H6 Lu1 Na1 Ru1 [F-43m] by LDA (VWN) -> mean electron mass 0.61 electron masses